Calculated properties

Compound & Symmetry & Case & Functional & Atomic volume [A^3/atom] \\
\hline
TiMoCo intermetallic & Ima2, no. 46 & (100) biaxial strain, ε = +2.4% & PBEsol & 14.1 \\